compound & space group & system & theory & result \\
\hline
monoclinic CdHgZn$_{2}$Te$_{4}$ (cadmium mercury zinc telluride) & Cm & - & PBEsol & minimum optical phonon frequency ω$_{min}$ at the Γ point (imaginary modes negative) 24.50 cm^-1 \\
delafossite CuGaO2 & R-3m & +1.6% uniaxial strain along [0001], other dimensions held & LDA & minimum optical phonon frequency ω$_{min}$ at the Γ point (imaginary modes negative) 135.6 cm^-1; mean clamped-ion dielectric constant 6.026; isotropically averaged refractive index n(λ → ∞) 2.455; birefringence (n$_{e}$ − n$_{o}$) -0.293 \\
Cd2OSe & Pnma & - & r2SCAN & minimum optical phonon frequency ω$_{min}$ at the Γ point (imaginary modes negative) 23.70 cm^-1 \\
SO2Cl2 & Fdd2 & at 4 GPa & PET-OMat-S+D3(BJ) (machine-learned potential) & minimum optical phonon frequency ω$_{min}$ at the Γ point (imaginary modes negative) -68.31 cm^-1 \\